First-principles data

Within HSE03, orthorhombic Ge₂MoSi₂Ti (Amm2) is found to have a mean density of states in a window of roughly ±0.2 eV centred on E_F of 0.356 states/eV per atom.

Within DFT (PBEsol), orthorhombic As₂In₅Sb₃ (Imm2) is found to have an isotropic shear modulus μ (Hill approximation) of 22.59 GPa, a modulus of elasticity (Hill average) of 58.40 GPa, a VRH Poisson's ratio of 0.292, an empirical Vickers hardness estimate of 3.411 GPa, a polycrystalline longitudinal elastic wave velocity v_l of 3.688 km s⁻¹ and a speed of sound (shear waves, polycrystal) of 1.997 km s⁻¹.

Within DFT (PBEsol), tetragonal CaNi₂Zr₂ (I4/mmm) is found to have a formation energy per atom of -0.2 eV per atom.

α-GeTe (+2.25% [0001]/[11̄00] shear strain) was studied in HISS+SOC (remark: doubtful: the differences between the cells may be largely numerical noise or rounding; without LO-TO splitting), where its highest Γ-point phonon frequency equals 172 cm^-1. Experimentally, unstrained GeTe (rhombohedral, R3m) has a highest zone-centre phonon of 140 cm⁻¹ (A1 mode, Raman).